Simulation summary

When the reaction O-H* + MoCl5 → O-MoCl4* + HCl at a full inhibitor layer of (dimethylamino)dimethyl(3,3,3-trifluoropropyl)silane (bound by SiMe2(C2H4CF3)(NMe2) + H* → SiC5H10F3* + C2H7N; 2.1 per nm²), less one molecule per cell, on amorphous SiO2 with 4.1 OH/nm² (lateral cell area: 1.45 nm²) is calculated with r²SCAN+rVV10 (remark: not checked against measurements; one patch of a glass that a learned potential made; the slab has a lower form), the ΔE‡ relative to the separated reactants is -0.05 eV, the activation barrier from the adsorbed state is 0.84 eV, the ΔETS = ETS(with inhibitor) − ETS(without inhibitor), best site on each surface is 0.36 eV, the adsorbed-product state energy with respect to the isolated reactants is -0.46 eV and the reaction energy from the separated reactants to the separated products is -0.38 eV.
When the reaction [C4H9S]* + HfCl4 → Cl* + [C4H9S]HfCl3* at a full inhibitor layer of butanethiol (bound by BuSH → C4H9S* + ½ H2; 5.3 per nm²), less one molecule per cell, on O-precovered W(110) (θ = 0.5 ML, threefold hollows, 2×1 structure) (lateral cell area: 1.70 nm²) is calculated with optB88-vdW//r²SCAN+rVV10 (remark: not checked against measurements; the reference layer relaxed to a lower form; the top may be a constrained point on the way into the layer), the ΔE‡ relative to the separated reactants is 0.62 eV.
We ran r²SCAN+rVV10 on the reaction [C3H7O]* + Hf(NMe2)4 → NMe2* + [C3H7O]Hf(NMe2)3 (Hf(NMe2)4 = tetrakis(dimethylamido)hafnium) at a full inhibitor layer of isopropanol (bound by iPrOH → C3H7O* + ½ H2; 3.4 per nm²) on Cu(111) (clean surface) (lateral cell area: 1.48 nm²) (remark: not checked against measurements; from a constrained structure, not a true saddle) and found that its ΔE‡ relative to the separated reactants is 0.14 eV and its activation barrier from the adsorbed state is 0.79 eV.
We ran r²SCAN+rVV10 on the reaction F* + HfCl4 → Cl* + HfFCl3 on a-HfO2 with 6.7 F/nm² (lateral cell area: 1.19 nm²) (remark: this method missed its lab check on barriers; one patch of a glass that a learned potential made; the saddle may be that of another motion; the slab has a lower form) and found that its ΔE‡ relative to the separated reactants is -1.13 eV.
When the reaction MoO2Cl2 → MoO2Cl* + Cl* at a full inhibitor layer of CF3C2H4SH (bound by CF3C2H4SH → C3H4SF3* + ½ H2; 5.6 per nm²) on clean (100) surface of TiN (lateral cell area: 1.78 nm²) is calculated with r²SCAN+rVV10 (remark: not checked against measurements; the top may be a constrained point on the way into the layer), the ΔE‡ relative to the separated reactants is 3.20 eV and the ΔETS = ETS(with inhibitor) − ETS(without inhibitor), best site on each surface is 7.15 eV.
We ran rev-vdW-DF2//r²SCAN+rVV10 on the reaction HfCp2Me2 → C12H15Hf* + H* (by C-H scission; HfCp2Me2 = bis(cyclopentadienyl)dimethylhafnium) at a full inhibitor layer of trimethoxy(propyl)silane (bound by Si(nPr)(OMe)3 → SiC6H15O3* + ½ H2; 1.9 per nm²) on bare Ru(0001) (1.57 nm² cell) (remark: not checked against measurements; an unconfirmed saddle; the inhibitors move aside, over an unknown barrier) and found that its ΔE‡ relative to the separated reactants is 0.90 eV, its activation barrier from the adsorbed state is 1.47 eV and its ΔETS = ETS(with inhibitor) − ETS(without inhibitor), best site on each surface is 1.93 eV.